r2SCAN meta-GGA gives the V_Al–F complex in cubic PtAl₂ (space group No. 225) (F coordinated by 2 Al, one Pt displaced from its lattice site onto the Al sublattice) (remark: rough, from a coarse k-mesh) a V_rel of -1.2 Å^3.
HSE06 hybrid DFT gives a Si atom (bonded to 3 O at 1.60 to 1.62 Å and 1 N at 1.72 Å; 0.9 Å into the amorphous SiO2 from the interface) in a stack of SiO₂/Si(110) system with nitrogen incorporation (remark: one small model of the interface) a silicon partial atomic charge (IAO scheme, ground state) of 1.72 e.
r²SCAN+rVV10 predicts that the band of the antisymmetric C-H stretch of CH2 bonded to C and Si (mixed with the antisymmetric C-H stretch of CH2 bonded to two C; one mode per cell) at the reacting site after the step O-H* + Si(nPr)Cl3 → O-Si(nPr)Cl2* + HCl on OH-terminated amorphous SiO₂ (4.1 OH nm⁻²) (in-plane cell area of 1.5 nm²) (remark: one small patch, and a learned potential made the glass; the product may have lower forms) has an avg. bond length (stretching bonds) of 1.097 Å, a Cartesian force constant of the bonded pair projected onto the bond axis of 29.1 eV/Å² and a fraction of the band's vibrational character from the assigned motion of 68 %.
HSE06 (partly with r²SCAN force constants) + T-matrix and Boltzmann transport predicts that H at an interstitial site in wurtzite InN (q = +1, defect density 1×10²⁰ cm⁻³, without phonon-carrier scattering, orientational average) (remark: the same calculation in r2SCAN missed its lab check on dopants that give free carriers; the defect's scattering is probably a little low; from a small supercell, whose images affect the defect strongly; rough, as an atom is too loosely held to be harmonic) has a κ_lat(200 K) of 97.5 W/(m K), a κ_lat(400 K) of 53.5 W/(m K) and a κ_lat(600 K) of 37.2 W/(m K).
rev-vdW-DF2 gives MeCHO adsorbed on bare TiN(100) (coverage 0.86 per nm², intact) (remark: the same calculation in r2SCAN+rVV10 missed its lab check) an electronic adsorption energy ΔE_ads, exothermic negative of -1.05 eV.
r2SCAN meta-GGA gives a Ga atom (bonded to 4 O; 2.98 Å from the defect) at interstitial H (charge +1; as a hydroxyl; nearest metals Ga at 2.5 Å, Zn at 2.7 Å, In at 2.9 Å, Ga at 3.0 Å and In at 3.0 Å) in amorphous InGaZnO4 of low density (5.24 g/cm³) (remark: not checked against measurements; a learned potential made the glass; without the cell's charged background, about 0.2 eV higher per unit of positive charge; with the core hole its sign may differ) a Ga 1s binding energy shift without final-state effects, relative to the Ga average in the defect-free film of 0.45 eV and an initial-state gallium 1s core-electron binding energy minus that of the same atom without the defect of 0.19 eV.
harmonic transition-state theory on r²SCAN+rVV10//rev-vdW-DF2 gives the reaction Ni(iPr-amd)* + H* → Ni* + HiPr-amd* on Ni-terminated δ-Ni2Si(100) (axes b < a < c) (HiPr-amd: N,N'-diisopropylacetamidine, iPr-amd: N,N'-diisopropylacetamidinate) (remark: the same calculation in rev-vdW-DF2 missed its lab check on barriers; the saddle is only one stage's, and another may be higher; DFT didn't follow the whole path) a log10 of the forward rate constant in s⁻¹ at 200 °C, per site at unit coverages of 2.0, a log10 of the forward rate constant in s⁻¹ at 300 °C, per site at unit coverages of 4.1, a log10 of the forward rate constant in s⁻¹ at 400 °C, per site at unit coverages of 5.5 and a base-10 logarithm of the per-site reverse rate constant in s⁻¹ at 300 °C and unit coverages of 6.9.
scalar-relativistic LDA predicts that a neutral Na atom interacting with a neutral Zr atom in vacuum (lowest potential curve found, separated-atom asymptote set to zero) (remark: not checked against measurements) has an interaction potential at an internuclear distance of 1.8 Å of 3.232 eV, an interaction potential at an internuclear distance of 2 Å of 1.264 eV, an interaction potential at an internuclear distance of 2.2 Å of 0.191 eV, an interaction potential at an internuclear distance of 2.4 Å of -0.441 eV, an interaction potential at an internuclear distance of 2.6 Å of -0.794 eV and an interaction potential at an internuclear distance of 2.8 Å of -0.999 eV.
a collision-limit estimate on ωB97M(2)//PBE0-D3(BJ) predicts that the gas-phase reaction GaCpMe2 → GaCpMe + Me (remark: not checked against measurements) has a log10 of an upper bound on the high-pressure rate constant in s⁻¹ at 200 °C of -15.7, a log10 of an upper bound on the high-pressure rate constant in s⁻¹ at 300 °C of -9.8 and a log10 of an upper bound on the high-pressure rate constant in s⁻¹ at 400 °C of -5.6.
r2SCAN meta-GGA predicts that the bcc Mo(110) / 7.1 N atoms per nm² / bcc W(110) junction (layers bottom-up, max. strain 0.3%, close-packed directions parallel) (remark: this method missed its lab check; an idealized interface) has a work of separation for the easiest cleavage plane of 4.20 J m-2.
rev-vdW-DF2 predicts that CH₃C(CH)(CH₃)NH₂/Ir(111) has a shortest interfacial C–Ir bond, adsorbate C to surface Ir of 2.08 Å, a shortest interfacial N–Ir bond, adsorbate N to surface Ir of 2.13 Å, a r(C–C) within the adsorbate of 1.53 Å and an intramolecular C–N bond length of the adsorbed species of 1.51 Å.
harmonic transition-state theory on RPBE//rev-vdW-DF2 gives the reaction CH3CH2I* → CH2CH2I* + H* on Ru(0001) precovered with 1.9 (EtCp) per nm² (1.59 nm² cell) (remark: any barrier to entering the layer is left out; the saddle is mainly another motion than the bond's breaking; may be too fast, as any rise to the separated fragments isn't counted; a reactant or product has no intact minimum; further bonds break past the saddle) a log10 of the reactive sticking probability at 300 °C, assuming no blocking by the layer of -3.3.